InGa4BAs6 [Pm, #6]
functional: HSE06
remark: doubtful: it includes the strain energy of another functional's geometry
energy of mixing from In5BAs6 and Ga5BAs6 in the Pm structure: 12.93 meV/atom